crystal & space group & case & theory & remark & result \\
\hline
PbTiO3 with the perovskite structure & - & (001) film at 0% biaxial strain, space group Amm2 & DD-PBE0 on r2SCAN+rVV10 geometries & not checked against measurements & calculated band gap 2.95 eV \\
CaSi & Cmcm & Si vacancy & r2SCAN + transition-state theory with r2SCAN vibrations & this method missed its lab check on diffusion in compounds; a lower path may exist; uses lower magnetic states in which it wasn't relaxed & log10 of the defect's own diffusion coefficient in cm²/s at 300 °C (along a) -30.7 \\
InGaZnO4 in the amorphous state & - & O atom (of a hydroxyl; neighbours Ga at 1.87 Å (which has 4 O), In at 2.21 Å (6 O); H at 0.991 Å; 0.99 Å from the defect) at interstitial H (charge +1; as a hydroxyl; nearest metals Ga at 2.4 Å, Ga at 2.5 Å, In at 2.5 Å, In at 2.6 Å and Zn at 3.3 Å), 1 eV broadening, energy scale calibrated to ZnO's measured peak & LAK with a full core hole on r2SCAN geometries & such values missed their lab check; a learned potential made the glass & onset of the O K-edge absorption (where the cross-section reaches 0.25 Mb) 533.60 eV; centroid of the O K-edge absorption (over 528 to 548 eV) 539.51 eV; peak energy of the O K-edge absorption (1st of 2 peaks) 536.6 eV; peak energy of the O K-edge absorption (2nd of 2 peaks) 539.1 eV \\
gaseous VCl & - & name: vanadium monochloride & ωB97M-V without VV10//ωB97X-D3(BJ) & - & dipole moment 4.60 D \\
amorphous In-Ga oxide (In:Ga = 1:2) & - & O atom (bonded to 3 Ga at 1.88 to 1.92 Å), defect-free, quenched sample 2 & r2SCAN with semicore states & such values missed their lab check; a learned potential made the glass & quadrupole coupling C_Q of ¹⁷O 6.13 MHz \\
borosilicate glass with a 4:15 molar ratio of boron to silicon (model composition Si30B8O72) & - & reaction B-O + H2O → B-OH + H-O of one molecule with one B-O bond, at one 1.37 Å bond picked for a low product, with the attacked B bonded to 3 O, and the leaving O to 2 B at an angle of 130° to the bond & transition-state theory on r2SCAN+rVV10 & not checked against measurements; the glass is a bond-switching model; no tunnelling or back reaction & log10 of the prefactor in s⁻¹ (including the zero-point term, 25 °C) 14.7; log10 of the rate constant in s⁻¹ (once the molecule is beside the bond, 400 °C) 6.7; log10 of the rate per bond in s⁻¹ (in equilibrium with the gas at 1 bar, 400 °C) 1.6; log10 of the prefactor in s⁻¹ (including the zero-point term, 400 °C) 13.6; log10 of the rate constant in s⁻¹ (once the molecule is beside the bond, 900 °C) 9.3; log10 of the rate per bond in s⁻¹ (in equilibrium with the gas at 1 bar, 900 °C) 3.2 \\
gaseous ZrF2(NMe2)2 & - & name: bis(dimethylamido)difluorozirconium & ωB97X-D3(BJ) & - & N-Zr-N angle 106 degrees \\
HfO2 & Pca21 & complex formed by Al incorporated on the Hf sublattice and N incorporated on the O sublattice, in its lowest form at each charge & DD-r2SCAN & the supercell may bias an open shell's anisotropy; not checked against measurements & slope of the formation energy with tensile biaxial strain in the (001) plane (charge -1, Fermi level at the valence band top) 39 meV/%; slope of the formation energy with tensile strain under uniaxial stress along [100] (charge -1, Fermi level at the valence band top) 2 meV/% \\
reaction MoHCp(CO)3* → MoHCp(CO)2* + CO* on Mo(110) & - & - & harmonic transition-state theory on RPBE//rev-vdW-DF2 & it probably has a faster way to split & log10 of the forward rate constant in s⁻¹ (200 °C) 12.5; log10 of the forward rate constant in s⁻¹ (300 °C) 12.5; log10 of the forward rate constant in s⁻¹ (400 °C) 12.5; log10 of the backward rate constant in s⁻¹ (300 °C, per site at unit coverages) 4.8; log10 of the reaction probability per collision from the gas (300 °C) 0.0 \\
clean Ru(0001) surface & - & reaction [C6H15O3Si]* + Hf(OtBu)4 → OtBu* + [C6H15O3Si]Hf(OtBu)3* (Hf(OtBu)4 = tetrakis(tert-butoxo)hafnium) at a full inhibitor layer of trimethoxy(propyl)silane (bound by Si(nPr)(OMe)3 → SiC6H15O3* + ½ H2; 1.9 per nm²), less one molecule per cell,, 1.57 nm² cell & rev-vdW-DF2//r2SCAN+rVV10 & not checked against measurements; an unconfirmed saddle & transition-state energy (relative to the separated reactants) 1.33 eV; activation barrier (from the adsorbed state) 2.34 eV \\
bare Pt(111) & - & surface Pt atom (bonded to 9 Pt, and to C of the adsorbate; 0.2 Å above the adsorbate-free surface's top heavy atom; one of 2 alike) beside the adsorbed product of the step Ru(dmbd)(CO)3 → Ru(dmbd)(CO)2* + CO* (dmbd = 2,3-dimethylbutadiene), coverage 0.94 per nm² & RPBE ΔSCF on r2SCAN+rVV10 geometries & its lab check passed, but had no case like this; the program warned about the relaxation's electronic state; the product may have lower forms & core-level Pt 4f7/2 binding energy (from the Fermi level, calibrated to one measured line) 71.62 eV; core-level Pt 4f7/2 binding-energy shift (relative to the substrate's own line) 0.56 eV \\
SiHBr3* on Si-terminated HfSi(210) (cell axes b < c < a) & - & - & RPBE//rev-vdW-DF2 & the same calculation in rev-vdW-DF2 missed its lab check on binding energies; some starts fell apart, so it may be short-lived & harmonic free energy of adsorption at 10 Pa (200 °C) 0.50 eV; harmonic free energy of adsorption at 10 Pa (300 °C) 0.76 eV; harmonic free energy of adsorption at 10 Pa (400 °C) 1.01 eV \\
Si(110) covered with hydrogen except at the reacting site & - & band of the Ge-Cl stretch of Cl bonded to Ge (mixed with the motion of the slab's own bonds; one mode per cell) at the reacting site after the step SiH2Cl2(g) → SiH2Cl* + Cl* (at two bonded surface atoms (bare Ge and bare Ge)), 1.3 nm² cell & r2SCAN+rVV10 & the product may have lower forms; less sure, as it couples to atoms that were held & harmonic wavenumber 367 cm-1; harmonic wavenumber with D in place of H 362 cm-1 \\
reaction cyclo[C(CH2CH3)(SiH3)CHCHCHCH]* → cyclo[C(CH2CH3)(SiH2)CHCHCHCH]* + H* on Ni/Si-terminated NiSi(010) (axes b < a < c) & - & - & harmonic transition-state theory on rev-vdW-DF2 & this method missed its lab check on barriers & log10 of the forward rate constant in s⁻¹ (200 °C) 12.7; log10 of the forward rate constant in s⁻¹ (300 °C) 12.8; log10 of the forward rate constant in s⁻¹ (400 °C) 12.9; log10 of the backward rate constant in s⁻¹ (300 °C, per site at unit coverages) 8.5; log10 of the reaction probability per collision from the gas (300 °C) 0.0 \\
toluene adsorbed on hydroxylated α-Al2O3(0001), with 15.3 bridging OH per nm² & - & coverage 0.73 per nm², intact & r2SCAN+rVV10 & - & shortest nonbonded distance from adsorbate C to surface H 2.45 Å \\
SrNiSi3 & I4mm & r2SCAN structure & LAK & - & ballistic conductance per area (across the (001) plane) 0.344 ×10¹⁵ S/m²; ballistic conductance per area (across the (100) plane) 0.513 ×10¹⁵ S/m²; ballistic conductance per area (across the (110) plane) 0.527 ×10¹⁵ S/m²; ballistic conductance per area (across the (101) plane) 0.500 ×10¹⁵ S/m²; ballistic conductance per area (across the (111) plane) 0.520 ×10¹⁵ S/m² \\